crystal, system, functional, remark, isotropic ³¹P hyperfine coupling constant [MHz], ³¹P anisotropic hyperfine coupling constant b (A∥ = a + 2b) [MHz]
gallium(III) phosphide (GaP), "P_Ga, charge +1, spin 1/2, about C3v symmetry, nucleus: P with 3 Ga at 2.34 to 2.35 Å and 1 P at 2.57 Å, with the most spin", PBEsol on HSE06 geometries, the isotropic part lacks core polarization; in a test radical the isotropic part was over 25% off the all-electron value, 519, 105
indium(III) phosphide (InP), "P_In-Si_In, charge +2, spin 1/2, about Cs symmetry, nucleus: P with 1 Si at 2.29 Å and 3 In at 2.62 Å, 3.78 Å from the atom with the most spin", DD-PBE0 on HSE06 geometries, the isotropic part lacks core polarization, 63.8, 9.76